Calculated properties

crystal & system & method & remark & transition-state destabilization relative to the clean surface, both energies referenced to the gas (positive = less stable) [eV] \\
\hline
CH3OH* → CH3O* + H* on Ru(0001) at an hfac precoverage of 1.3 nm⁻² & 1.59 nm² cell, hfac: hexafluoroacetylacetonate & RPBE//rev-vdW-DF2 & the barrier may be too high, as the path starts above the reactants' lowest state; the clean surface's cell may differ in width & 0.00 \\
surface reaction CH3CH2I(ads) → CH2CH2I(ads) + H(ads) on Cp-covered Mo(110) (2.3 Cp nm⁻²) & lateral cell area: 1.75 nm² & optB88-vdW//rev-vdW-DF2 & the same calculation in rev-vdW-DF2 missed its lab check on clean surfaces' barriers; the clean surface's value is doubtful; the saddle is mainly another motion than the bond's breaking; the clean surface's cell may differ in width; further bonds break past the saddle; the top lies below the separated reactants or products & 0.08 \\
reaction Rh(acac)(cod)* → Rh(acac)* + cod* on Rh(111) precovered with 7.6 O per nm² & 1.57 nm² cell, acac: acetylacetonate, cod: 1,5-cyclooctadiene & RPBE//rev-vdW-DF2 & the layer has a lower arrangement that the search missed; the layer rearranges into a higher form than its reference, and a lower one may exist; the search may have missed a lower arrangement of the layer; the clean surface's value is doubtful; only an estimate, as no saddle converged & -0.30 \\
surface reaction CH3CH2OH(ads) → CH3CH2O(ads) + H(ads) on Cp-covered Ir(111) (1.9 Cp nm⁻²) & lateral cell area: 1.61 nm² & RPBE//rev-vdW-DF2 & the layer has a lower arrangement that the search missed; it binds differently on the clean surface; the clean surface's cell may differ in width & 0.24 \\
dissociation of adsorbed H2 into 2 adsorbed H on Co/Si-terminated CoSi(100) precovered with H at 17.9 atoms/nm² & lateral cell area: 1.17 nm² & r2SCAN+rVV10//rev-vdW-DF2 & the same calculation in rev-vdW-DF2 missed its lab check on clean surfaces' barriers; getting through the layer probably has a higher barrier; the slab's lower magnetic state isn't used; it binds differently on the clean surface; the top lies below the separated reactants or products & 0.33 \\